Formula; Symmetry; Functional; Result
W2RhIr2B5; Imm2; r2SCAN; resistivity × MFP, worst axis 21.3 ×10⁻¹⁶ Ω m²
Rb2PbNpO6; Fm-3m; r2SCAN; "formation energy relative to the convex hull 22 meV atom⁻¹; cohesive energy Ec 4.73 eV/atom; mass per unit volume 7.63 g/cm3; formation energy with SOC -2.163 eV/atom"
orthorhombic Ge2Hf2NbTa; Immm; r2SCAN; "unscreened free-carrier plasma energy ħω_p 4.43 eV; lowest bare plasma energy over all polarisations 3.88 eV; lowest plasmon frequency 19.37 eV; solar-weighted absorptance of an optically thick sample 44 %; visible light transmittance of a 10 nm film 21 %; energy width ΔE of the hyperbolic window 0.00 eV"
tetragonal CoPdV2; P4/mmm; r2SCAN; "unscreened free-carrier plasma energy ħω_p 4.39 eV; lowest bare plasma energy over all polarisations 4.29 eV; lowest plasmon frequency 11.90 eV; localised surface plasmon Q factor (−ε1/ε2) for 633 nm light 0.00; solar-weighted absorptance of an optically thick sample 37 %; visible light transmittance of a 10 nm film 14 %"